{"formula": "tetragonal lead titanium oxide", "case": "+1.5% [110] uniaxial strain", "xc": "PET-OMat-S+D3(BJ) (machine-learned potential)", "remark": "doubtful: it relaxed to a cell whose proportions differ from the given one's by over 8%", "energy relative to the unstrained cell [meV/atom]": 1.105, "uniaxial stress, positive in tension [GPa]": 2.132}